DFT results

According to r2SCAN+rVV10, one Ar atom in glassy Nb2O5 (static geometry at the minimum-energy site of one simulation cell, centre 2.73 Å from the closest atom of the guest-free glass, closest contact Ar···O = 2.88 Å) (remark: a learned potential made the glass) has a Bader effective charge of argon of 0.00 e, a displacement of the most displaced atom of the amorphous host of 0.18 angstrom and a glass deformation energy E_def of 0.07 eV.

According to r2SCAN+rVV10, one Ar atom in BPSG with an atomic ratio B:P:Si = 3:2:14 (modeled as Si28B6P4O75) (at one cell's bottleneck, in a ring of 5 Si, 3 B, 2 P and 10 O atoms, centred 1.95 Å from the nearest atom of the undisturbed glass, closest contact Ar to B 2.56 Å, at the transition state) (remark: the glass is a bond-switching model) has a Bader effective charge of argon of 0.00 e, a displacement of the most displaced atom of the amorphous host of 0.94 angstrom and a glass deformation energy E_def of 0.81 eV.

At the r2SCAN+rVV10 level, one Ar atom in compacted amorphous SiO2 (static geometry at the minimum-energy site of one simulation cell, centre 2.77 Å from the closest atom of the guest-free glass, closest contact Ar···O = 2.89 Å) (remark: the glass is a bond-switching model) shows a Bader effective charge of argon of 0.00 e, a displacement of the most displaced atom of the amorphous host of 0.14 angstrom and a glass deformation energy E_def of 0.05 eV.

At the r2SCAN+rVV10 level, one Ar atom in BSG oxide with a 4:15 B-to-Si atomic ratio (simulation cell Si30B8O72) (static geometry at the minimum-energy site of one simulation cell, centre 3.02 Å from the closest atom of the guest-free glass, closest contact Ar···O = 3.20 Å) (remark: the glass is a bond-switching model) shows a Bader effective charge of argon of 0.00 e, a displacement of the most displaced atom of the amorphous host of 0.18 angstrom and a glass deformation energy E_def of 0.01 eV.

At the r2SCAN+rVV10 level, one Ar atom in glassy HfSiO4 (transition state for passage through the bottleneck of one cell (ring of 3 Hf, 4 Si and 7 O), centred 1.96 Å from the nearest atom of the undeformed glass, tightest contact Ar to O at 2.47 Å) (remark: a learned potential made the glass; bonds of the glass change) shows a Bader effective charge of argon of -0.01 e, a displacement of the most displaced atom of the amorphous host of 0.81 angstrom and a glass deformation energy E_def of 1.11 eV.

At the r2SCAN level, Ar at a vacancy trap site in Rh in Fm-3m, No. 225 (Ar adjacent to 12 Rh) shows a q_Bader(Ar) of -0.11 e and a QTAIM atomic basin volume of Ar of 13.4 Å3.

At the r2SCAN+rVV10 level, one Ar atom in glassy Si3N4 (at the transition state in the bottleneck of one simulation cell, centered 1.92 Å from the nearest atom of the unperturbed glass, shortest contact Ar···N 2.36 Å) (remark: a learned potential made the glass; bonds of the glass change; the gas only turns or shifts at the saddle; counted from a lower form of the glass; a lower path may be missing) shows a Bader effective charge of argon of -0.12 e, a displacement of the most displaced atom of the amorphous host of 1.21 angstrom and a glass deformation energy E_def of 3.51 eV.

According to r2SCAN+rVV10, one Ar atom in amorphous organosilicate dielectric (SiCOH) averaging 0.67 methyl groups per silicon atom (simulated as Si27C18O45H54) (static geometry at the minimum-energy site of one simulation cell, centre 2.81 Å from the closest atom of the guest-free glass, closest contact Ar···H = 2.90 Å) (remark: the glass is a bond-switching model) has a Bader effective charge of argon of 0.00 e, a displacement of the most displaced atom of the amorphous host of 0.13 angstrom and a glass deformation energy E_def of 0.01 eV.

According to r2SCAN+rVV10, one Ar atom in glassy GeS2 (static geometry at the minimum-energy site of one simulation cell, centre 3.58 Å from the closest atom of the guest-free glass, closest contact Ar···S = 3.61 Å) (remark: a learned potential made the glass) has a Bader effective charge of argon of -0.01 e, a displacement of the most displaced atom of the amorphous host of 0.06 angstrom and a glass deformation energy E_def of 0.00 eV.

According to r2SCAN+rVV10, one Ar atom in sp²-bonded amorphous BN (static geometry at the minimum-energy site of one simulation cell, centre 3.17 Å from the closest atom of the guest-free glass, closest contact Ar···B = 3.17 Å) (remark: the glass is a bond-switching model) has a Bader effective charge of argon of -0.01 e, a displacement of the most displaced atom of the amorphous host of 0.01 angstrom and a glass deformation energy E_def of 0.00 eV.

According to r2SCAN+rVV10, one Ar atom in amorphous SiOCN with 11% H (modelled as Si40O40N18C10H14) (at one cell's bottleneck, in a ring of 8 Si, 1 C, 2 N and 5 O atoms, centred 2.12 Å from the nearest atom of the undisturbed glass, closest contact Ar to H 2.34 Å, at the transition state) (remark: the glass is a bond-switching model) has a Bader effective charge of argon of -0.01 e, a displacement of the most displaced atom of the amorphous host of 0.27 angstrom and a glass deformation energy E_def of 0.14 eV.

At the r2SCAN+rVV10 level, one Ar atom in amorphous Al3O3N (at one cell's lowest site, centred 1.54 Å from the nearest atom of the undisturbed glass, closest contact Ar to O 2.74 Å, at rest) (remark: a learned potential made the glass; bonds of the glass change) shows a Bader effective charge of argon of -0.05 e, a displacement of the most displaced atom of the amorphous host of 1.35 angstrom, a glass deformation energy E_def of 0.71 eV and a ΔE_strain remaining in the host after gas removal of 0.47 eV.